First-principles data

Q: What does r²SCAN give for cubic CaY12Co6 in #204?
A: The number of 4d electrons per yttrium atom in filled states is 2.1, the centre of gravity of the occupied Y 4d states with respect to the Fermi energy is -1.44 eV, the number of 3d electrons per cobalt atom in filled states is 7.9 and the centre of gravity of the occupied Co 3d states with respect to the Fermi energy is -1.81 eV.

Q: What does r²SCAN give for tetragonal Fe4Al3Si in #123?
A: The volume-specific absorption cross-section σ_abs/V of a small sphere in H₂O (400–700 nm) is 16 μm²/μm³ and the volume-specific absorption cross-section σ_abs/V of a small sphere in H₂O (700–1350 nm) is 6.7 μm²/μm³.

Task: estimate the r²SCAN result for orthorhombic Pd6GaAl5 in #71.
Answer: average Bader volume of Pd 20.9 Å^3, average Bader volume of Ga 12.3 Å^3 and average Bader volume of Al 6.6 Å^3

Task: estimate the r²SCAN result for Pt3In in P63/mmc.
Answer: D(E_F) with spin-orbit interaction 0.71 per eV per atom

Q: What does r²SCAN give for tetragonal La2MgPd4Zn3 in #115?
A: The volume per atom is 19.7 Å³ per atom.

Q: What does r2SCAN+rVV10 give for orthorhombic C8H20BNaO4 in #18?
A: The theoretical minimum direct band gap is 5.21 eV.

Task: estimate the r²SCAN result for cubic MnRhPtZn in #216.
Answer: magnetic moment per atom 0.00 μ_B/atom

Q: What does r²SCAN give for hexagonal Mn4AuAlC2 in #187?
A: The average Bader volume of Mn is 10.4 Å^3, the average Bader volume of Au is 19.7 Å^3, the average Bader volume of Al is 14.2 Å^3 and the average Bader volume of C is 9.6 Å^3.

Q: What does r²SCAN give for Ta2Mo in P4/mmm?
A: The D(E_F) with spin-orbit interaction is 0.87 per eV per atom.

Task: estimate the r²SCAN result for hexagonal RaCrS3 in #194.
Answer: main component V_zz of the EFG tensor at Ra 17.8 ×10²¹ V/m², EFG asymmetry parameter η at the Ra site 0.00, main component V_zz of the EFG tensor at Cr 1.89 ×10²¹ V/m², EFG asymmetry parameter η at the Cr site 0.00, Cr quadrupolar coupling constant C_Q (absolute value) 6.87 MHz and highest pure quadrupole resonance frequency of chromium 3.44 MHz

Task: estimate the r²SCAN result for tetragonal Ca2Au3ZnSn4 in #115.
Answer: Zn quadrupolar coupling constant C_Q (absolute value) 8.99 MHz and highest pure quadrupole resonance frequency of zinc 2.70 MHz

Q: What does r²SCAN give for GdYO3 in Pnma?
A: The ΔE_hull is 76 meV atom⁻¹, the atomization energy per atom is 7.05 eV per atom and the mass per unit volume is 6.80 g/cm^3.

Task: estimate the r²SCAN result for hexagonal Mg3Ag3Ga2 in #189.
Answer: elastic stiffness C11 123 GPa, elastic stiffness C12 49.0 GPa, elastic stiffness C13 47.9 GPa, elastic stiffness C33 78.7 GPa and elastic stiffness C44 34.1 GPa

Task: estimate the r2SCAN+U result for La2CoSnO6 in P21/c.
Answer: elastic stiffness C44 84.3 GPa, elastic stiffness C55 67.0 GPa, elastic stiffness C66 58.7 GPa, elastic stiffness C15 1.2 GPa, elastic stiffness C25 -1.9 GPa and elastic stiffness C35 -0.2 GPa

Q: What does r²SCAN give for CuSi3P4 in Fmm2?
A: The spectral width of the indefinite-permittivity range is 0.92 eV and the mean imaginary part of the interband dielectric function from 800 to 2500 nm is 5.3.

Task: estimate the r²SCAN result for LiAlF4 in P21/c.
Answer: volume per atom 9.7 Å³ per atom